| Compound | Symmetry | System | Method | Remark | Result |
|---|---|---|---|---|---|
| Li1 N2 Ta1 | I$\bar{4}$2d | - | PET-MAD-S 1.6 (machine-learned potential) | - | cell volume per atom 13.1 Å^3/atom |
| copper aluminum oxide (CuAlO$_2$) | I$\bar{4}$2d | - | GGA-PBEsol | - | density of states N(E) averaged over approximately E$_F$ ± 0.4 eV 0.648 states/eV per atom; highest Γ-point phonon frequency of the simulation cell 775.5 cm^-1 |
| Mg5S4Se | I4/mmm | - | r²SCAN | - | calculated minimum vertical band gap 3.345 eV |
| AgBiS2 | P-4m2 | on the lattice of AgInS2 | MACE-MPA-0+D3(BJ) (machine-learned potential) | - | lowest zone-center optical phonon frequency (negative if imaginary) -72.62 cm^-1 |
| Si1 Sn1 | P$\bar{6}$m2 | - | WC | doubtful: the gap is so narrow that the bands may be crossed or inverted | calculated energy gap 0.05 eV |
| LaAgAs | P63/mmc | - | HSE | - | lowest zone-center optical phonon frequency (negative if imaginary) 55.97 cm^-1 |
| Hg1 Se6 Sn5 | C2/m | - | HSE | - | density of states N(E) averaged over approximately E$_F$ ± 0.4 eV 0.183 states/eV per atom |
| As1 In5 N1 P3 | Imm2 | -1% strain applied along the [100] axis | SevenNet-l3i5 (machine-learned potential) | - | cell volume per atom 24.3 Å^3/atom |
| Hf2 N1 Ti1 V1 | P4/mmm | - | MS-PBEl | - | E$_f$ -0.64 eV atom⁻¹ |
| Mo2 S1 Se1 Te2 | R3m | - | DFT-LDA | - | cell volume per atom 21.1 Å^3/atom |
| Al2 O1 Y4 | I4/mmm | keeping the Y$_4$In$_2$O lattice | HSE | doubtful: the average over energy may be far from the value at the Fermi level itself, and can even change the other way | density of states N(E) averaged over approximately E$_F$ ± 0.2 eV 0.247 states/eV per atom |
| ScYN2 | Cmmm | - | r²SCAN | - | harmonic average of the effective mass of holes over crystal directions 0.377 m_0 |